Calculated properties

Q: What does DD-PBE0 on HSE06 geometries give for a vacancy on the O sublattice next to a Hf dopant on a La site in A-type lanthana (charge 0, spin 1/2, on the O site with 4 La at a mean 2.39 Å, about Cs symmetry, nucleus: O with 1 Hf at 2.04 Å and 3 La at 2.38 to 2.47 Å, 2.45 Å from the atom with the most spin, mean of 2 alike) (remark: this charge is never the stable one; the sign means little, as η is near 1)?
A: The ¹⁷O quadrupolar coupling constant CQ is 0.69 MHz.

Task: estimate the r2SCAN on HSE06 geometries result for a Tc dopant on a Si site in low quartz (silica) (charge 0, spin 1/2, about C2 symmetry, nucleus: O with 2 Si at 1.62 Å, 3.5 Å from the atom with the most spin, mean of 2 alike) (remark: the ground state is unsure).
Answer: ¹⁷O quadrupolar coupling constant CQ -5.15 MHz and atomic spin population (Voronoi partitioning) 0.000 electrons

Task: estimate the DD-PBE0 on HSE06 geometries result for Mg on Zr's site next to Nb on Zr's site in monoclinic ZrO2 (P21/c) (charge -2, spin 1/2, about C1 symmetry, nucleus: O with 1 Nb at 2.01 Å and 2 Zr at 2.09 to 2.14 Å, 2.01 Å from the atom with the most spin) (remark: the sign means little, as η is near 1).
Answer: ¹⁷O quadrupolar coupling constant CQ -1.41 MHz

Task: estimate the r2SCAN on HSE06 geometries result for a Fe dopant on a Hf site in zircon-type hafnium silicate (charge 0, spin 3, about C1 symmetry, nucleus: O with 1 Si at 1.62 Å, 1 Hf at 2.10 Å and 1 Fe at 2.12 Å, 2.12 Å from the atom with the most spin, mean of 2 alike) (remark: the ground state is unsure).
Answer: ¹⁷O quadrupolar coupling constant CQ 2.72 MHz and atomic spin population (Voronoi partitioning) 0.110 electrons

Q: What does DD-PBE0 on HSE06 geometries give for Ca on Hf's site next to a vacancy of O in monoclinic HfO2 (P21/c) (charge -1, spin 1/2, on the O site with 3 Hf at a mean 2.08 Å, about C1 symmetry, nucleus: O with 3 Hf at 2.06 to 2.11 Å, 2.11 Å from the atom with the most spin) (remark: the sign means little, as η is near 1)?
A: The ¹⁷O quadrupolar coupling constant CQ is -1.24 MHz.

Task: estimate the r2SCAN on HSE06 geometries result for Ti on Mg's site next to a vacancy of O in MgO (Fm-3m) (charge +1, spin 1/2, about C2v symmetry, nucleus: O with 1 Ti at 2.01 Å and 5 Mg at 2.14 to 2.22 Å, 2.01 Å from the atom with the most spin, mean of 2 alike).
Answer: ¹⁷O quadrupolar coupling constant CQ -0.44 MHz and atomic spin population (Voronoi partitioning) -0.008 electrons

Q: What does r2SCAN on HSE06 geometries give for H in an interstitial position next to an Y dopant on a Zr site in ordered Hf₀.₅Zr₀.₅O₂ (#7) (polar orthorhombic phase, Hf and Zr in alternate (001) planes, charge +1, spin 1/2, about C1 symmetry, nucleus: O with 2 Hf at 2.08 to 2.13 Å, 1 Zr at 2.21 Å and 1 Y at 3.02 Å, 2.72 Å from the atom with the most spin) (remark: a lower, rearranged state exists)?
A: The ¹⁷O quadrupolar coupling constant CQ is 0.73 MHz and the atomic spin population (Voronoi partitioning) is 0.064 electrons.

Q: What does r2SCAN on HSE06 geometries give for a Ge dopant on an Al site next to a Ga dopant on an Al site in corundum (aluminum oxide) (charge 0, spin 1/2, about C3 symmetry, nucleus: O with 4 Al at 1.84 to 1.99 Å, 4.19 Å from the atom with the most spin, mean of 3 alike) (remark: this charge is never the stable one)?
A: The ¹⁷O quadrupolar coupling constant CQ is 2.09 MHz and the atomic spin population (Voronoi partitioning) is 0.005 electrons.

Q: What does DD-PBE0 on HSE06 geometries give for a vacancy on the Zr sublattice next to a P dopant on a Si site in zirconium silicate (ZrSiO₄) (#141) (charge 0, spin 1/2, about C1 symmetry, nucleus: O with 1 Si at 1.63 Å and 2 Zr at 2.13 to 2.33 Å, 2.76 Å from the atom with the most spin) (remark: this charge is never the stable one; the sign means little, as η is near 1)?
A: The ¹⁷O quadrupolar coupling constant CQ is 2.79 MHz.

Q: What does r2SCAN on HSE06 geometries give for H in an interstitial position next to a Zr dopant on an Y site in cubic yttria (#206) (charge -1, spin 1/2, on the Y site with 6 O at a mean 2.28 Å, about C1 symmetry, nucleus: O with 4 Y at 2.24 to 2.31 Å, 4.08 Å from the atom with the most spin)?
A: The ¹⁷O quadrupolar coupling constant CQ is -0.88 MHz and the atomic spin population (Voronoi partitioning) is 0.041 electrons.

Q: What does r2SCAN on HSE06 geometries give for As on Ge's site next to Si on Ge's site in rutile GeO2 (P42/mnm) (charge 0, spin 1/2, about C2v symmetry, nucleus: O with 2 Ge at 1.87 to 1.90 Å and 1 As at 1.95 Å, 1.95 Å from the atom with the most spin, mean of 2 alike) (remark: this charge is never the stable one)?
A: The ¹⁷O quadrupolar coupling constant CQ is 8.29 MHz and the atomic spin population (Voronoi partitioning) is 0.091 electrons.

Q: What does PBEsol on HSE06 geometries give for a F dopant on an O site next to a F dopant on an O site in rutile (titanium dioxide) (charge +1, spin 1/2, about C1 symmetry, nucleus: O with 3 Ti at 1.86 to 2.02 Å, 2.02 Å from the atom with the most spin) (remark: this charge is never the stable one; the sign means little, as η is near 1)?
A: The ¹⁷O quadrupolar coupling constant CQ is 0.88 MHz.

Q: What does r2SCAN on HSE06 geometries give for a Ni dopant on a Zn site in zinc oxide (ZnO) (charge 0, spin 1, about Cs symmetry, nucleus: O with 1 Ni at 1.97 Å and 3 Zn at 1.97 to 1.98 Å, 1.97 Å from the atom with the most spin, mean of 2 alike)?
A: The ¹⁷O quadrupolar coupling constant CQ is -0.51 MHz and the atomic spin population (Voronoi partitioning) is 0.066 electrons.

Q: What does r2SCAN on HSE06 geometries give for Li in an interstitial position next to a C dopant on an O site in monoclinic gallium(III) oxide (charge 0, spin 1/2, on the O site with 4 Ga at a mean 2.01 Å, about C1 symmetry, nucleus: O with 3 Ga at 1.84 to 1.96 Å, 3.03 Å from the atom with the most spin) (remark: this charge is never the stable one)?
A: The ¹⁷O quadrupolar coupling constant CQ is 6.62 MHz and the atomic spin population (Voronoi partitioning) is 0.029 electrons.

Task: estimate the r2SCAN on HSE06 geometries result for Ru on Ti's site in tetragonal SrTiO3 (I4/mcm) (charge +2, spin 1, about C1 symmetry, nucleus: O with 1 Ru at 1.86 Å, 1 Ti at 2.16 Å and 2 Sr at 2.70 to 2.74 Å, 1.86 Å from the atom with the most spin, mean of 2 alike) (remark: some of the distortion may be the host's own).
Answer: ¹⁷O quadrupolar coupling constant CQ 3.01 MHz and atomic spin population (Voronoi partitioning) 0.099 electrons

Q: What does r2SCAN on HSE06 geometries give for O on P's site next to a vacancy of Ga in zinc-blende GaP (F-43m) (charge -1, spin 1/2, about C1 symmetry, nucleus: O with 3 Ga at 1.99 Å, part of the defect, 4.23 Å from the atom with the most spin)?
A: The ¹⁷O quadrupolar coupling constant CQ is 7.37 MHz and the atomic spin population (Voronoi partitioning) is 0.002 electrons.

Task: estimate the r2SCAN on HSE06 geometries result for Mo on Sn's site in rutile SnO2 (P42/mnm) (charge 0, spin 1, about C2h symmetry, nucleus: O with 1 Mo at 2.03 Å and 2 Sn at 2.07 to 2.08 Å, 2.03 Å from the atom with the most spin, mean of 2 alike).
Answer: ¹⁷O quadrupolar coupling constant CQ 4.57 MHz and atomic spin population (Voronoi partitioning) 0.046 electrons